Calculated properties

Task: estimate the rev-vdW-DF2 result for solid In2(tmeda)(Me)6 (molecular crystal, space group P21/c, 2 formula units per primitive cell, hypothetical packing copied from the Ga analogue) (remark: the real compound may be bridged, and far less volatile).
Answer: mean In-C bond length 2.202 Å, mean In-N bond length 2.445 Å, shortest intermolecular C-H contact 2.75 Å, shortest intermolecular H-H contact 2.18 Å, shortest intermolecular C-C contact 3.57 Å and shortest intermolecular In-C contact 4.07 Å

Q: What does rev-vdW-DF2 give for solid In3(C2H6Sb)3(Me)6 (C2H6Sb has SMILES [CH3][Sb-][CH3]) (P21/c phase, molecular solid, 4 formula units in each primitive cell)?
A: The mean In-C bond length is 2.202 Å, the mean In-Sb bond length is 2.898 Å, the shortest intermolecular Sb-C contact is 3.73 Å, the shortest intermolecular Sb-H contact is 3.23 Å, the shortest intermolecular C-H contact is 2.72 Å and the shortest intermolecular In-C contact is 3.92 Å.